Simulation summary

## hexagonal CaCu2Zn3 intermetallic (P6/mmm, no. 191)
r2SCAN results
minimum Cu–Zn interatomic distance: 2.54 angstrom
minimum Ca–Cu interatomic distance: 3.01 angstrom

## Ni7Cu (Fm-3m)
r2SCAN results
minimum Ni–Cu interatomic distance: 2.47 angstrom
shortest Ni–Ni distance: 2.47 angstrom

## trigonal calcium platinum germanide (Ca2Pt12Ge7) (P-3, no. 147)
r2SCAN results
minimum Pt–Ge interatomic distance: 2.46 angstrom
minimum Ca–Ge interatomic distance: 3.13 angstrom

## tetragonal Mg6PdSn intermetallic (P4/mmm, no. 123)
r2SCAN results
shortest Mg–Mg distance: 2.93 angstrom
minimum Mg–Pd interatomic distance: 2.93 angstrom
minimum Mg–Sn interatomic distance: 3.06 angstrom

## tetragonal yttrium zinc telluride (Y5Zn2Te) (I4/mcm, no. 140)
r2SCAN results
minimum Y–Zn interatomic distance: 2.97 angstrom
minimum Y–Te interatomic distance: 3.16 angstrom

## monoclinic cesium lithium iron oxide (Cs3LiFeO4) (Cc, no. 9)
r2SCAN+U results
minimum Fe–O interatomic distance: 1.80 angstrom
minimum Li–O interatomic distance: 1.96 angstrom
minimum Cs–O interatomic distance: 2.83 angstrom

## orthorhombic Zr2Se2S (Immm, no. 71)
r2SCAN results
minimum Zr–S interatomic distance: 2.55 angstrom
minimum Zr–Se interatomic distance: 2.69 angstrom

## monoclinic Ag2Cu2AsO6 (C2/m, no. 12)
r2SCAN+U results
minimum As–O interatomic distance: 1.85 angstrom
minimum Cu–O interatomic distance: 1.98 angstrom
minimum Ag–O interatomic distance: 2.14 angstrom

## rhombohedral Ni3Pd3Pt intermetallic (R-3, no. 148)
r2SCAN results
minimum Ni–Pt interatomic distance: 2.55 angstrom
minimum Ni–Pd interatomic distance: 2.56 angstrom

## orthorhombic Sc5Pd2In4 intermetallic (Pbam, no. 55)
r2SCAN results
minimum Sc–Pd interatomic distance: 2.70 angstrom
minimum Pd–In interatomic distance: 2.87 angstrom
minimum Sc–In interatomic distance: 3.06 angstrom

## orthorhombic TiV3Mn4 intermetallic (Pmmm, no. 47)
r2SCAN results
minimum V–Mn interatomic distance: 2.54 angstrom
minimum Ti–Mn interatomic distance: 2.57 angstrom

## K3WS4 (Pnma)
r2SCAN+rVV10 results
minimum W–S interatomic distance: 2.23 angstrom
minimum K–S interatomic distance: 3.09 angstrom

## PuNi3-type NdIr3
r2SCAN results
shortest Ir–Ir distance: 2.61 angstrom
minimum Nd–Ir interatomic distance: 3.09 angstrom

## rhombohedral Fe3GaAl intermetallic (R-3m, no. 166)
r2SCAN results
shortest Fe–Fe distance: 2.49 angstrom
minimum Fe–Al interatomic distance: 2.51 angstrom
minimum Fe–Ga interatomic distance: 2.52 angstrom

## orthorhombic Cr2SiO6 (Pnnm, no. 58)
r2SCAN+U results
minimum Si–O interatomic distance: 1.73 angstrom
minimum Cr–O interatomic distance: 1.87 angstrom

## orthorhombic VRh2Pt intermetallic (Ama2, no. 40)
r2SCAN results
minimum V–Rh interatomic distance: 2.65 angstrom
minimum V–Pt interatomic distance: 2.67 angstrom

## cubic Sc6Zn2ON (Fm-3m, no. 225)
r2SCAN results
minimum Sc–N interatomic distance: 2.17 angstrom
minimum Sc–O interatomic distance: 2.20 angstrom
minimum Sc–Zn interatomic distance: 3.09 angstrom

## ZnH2P2O7 (C2/c)
r2SCAN results
minimum H–O interatomic distance: 1.01 angstrom
minimum P–O interatomic distance: 1.48 angstrom
minimum Zn–O interatomic distance: 1.98 angstrom

## tetragonal LaPdGa2Al4 intermetallic (P4/mmm, no. 123)
r2SCAN results
shortest Ga–Ga distance: 2.44 angstrom
minimum Pd–Al interatomic distance: 2.55 angstrom
minimum La–Ga interatomic distance: 3.27 angstrom

## tetragonal barium platinum zinc germanide (BaPtZnGe2) (I-4m2, no. 119)
r2SCAN results
minimum Pt–Ge interatomic distance: 2.56 angstrom
minimum Zn–Ge interatomic distance: 2.56 angstrom
minimum Ba–Ge interatomic distance: 3.45 angstrom

## tetragonal hafnium copper silicide (HfCuSi) (P4/nmm, no. 129)
r2SCAN results
minimum Cu–Si interatomic distance: 2.42 angstrom
minimum Hf–Si interatomic distance: 2.73 angstrom

## triclinic C9H14AgN3O5 (P-1, no. 2)
r2SCAN+rVV10 results
minimum O–H interatomic distance: 0.98 angstrom
minimum N–H interatomic distance: 1.02 angstrom
minimum C–H interatomic distance: 1.08 angstrom
minimum O–N interatomic distance: 1.23 angstrom
minimum C–O interatomic distance: 1.26 angstrom
shortest C–C distance: 1.38 angstrom

## monoclinic sodium silver fluoride (NaAgF5) (C2/c, no. 15)
r2SCAN results
minimum Ag–F interatomic distance: 1.90 angstrom
minimum Na–F interatomic distance: 2.22 angstrom

## orthorhombic cerium plutonium tantalum nitride (Ce2PuTaN5) (Cmc2_1, no. 36)
r2SCAN results
minimum Ta–N interatomic distance: 1.94 angstrom
minimum Pu–N interatomic distance: 2.29 angstrom
minimum Ce–N interatomic distance: 2.39 angstrom

## Sc4Ir2CuZn (R-3m)
r2SCAN results
minimum Sc–Cu interatomic distance: 2.77 angstrom
minimum Sc–Ir interatomic distance: 2.79 angstrom
minimum Sc–Zn interatomic distance: 2.82 angstrom

## tetragonal strontium rhodium germanide (SrRhGe) (P4/nmm, no. 129)
r2SCAN+rVV10 results
minimum Rh–Ge interatomic distance: 2.46 angstrom
minimum Sr–Ge interatomic distance: 3.21 angstrom

## orthorhombic Zr2Au4Al3 intermetallic (Cmce, no. 64)
r2SCAN results
minimum Au–Al interatomic distance: 2.53 angstrom
minimum Zr–Au interatomic distance: 3.01 angstrom

## Na2Mn2(C2O4)3·2H2O (P21/c)
r2SCAN+U+rVV10 results
minimum H–O interatomic distance: 0.98 angstrom
minimum C–O interatomic distance: 1.25 angstrom
minimum Mn–O interatomic distance: 2.14 angstrom
minimum Na–O interatomic distance: 2.30 angstrom

## hexagonal Y2MnIr3 intermetallic (P6_3/mmc, no. 194)
r2SCAN results
minimum Mn–Ir interatomic distance: 2.61 angstrom
minimum Y–Ir interatomic distance: 3.02 angstrom

## tetragonal Cr5GeB2 (I4/mcm, no. 140)
r2SCAN results
shortest B–B distance: 1.91 angstrom
minimum Cr–B interatomic distance: 2.18 angstrom
minimum Cr–Ge interatomic distance: 2.47 angstrom

## tetragonal neodymium tungsten carbide (Nd2WC2) (P4_2/mnm, no. 136)
r2SCAN results
minimum W–C interatomic distance: 2.07 angstrom
minimum Nd–C interatomic distance: 2.50 angstrom

## tetragonal SrEuCu2Se2F2 (P4mm, no. 99)
r2SCAN results
minimum Sr–F interatomic distance: 2.47 angstrom
minimum Eu–F interatomic distance: 2.49 angstrom
minimum Cu–Se interatomic distance: 2.51 angstrom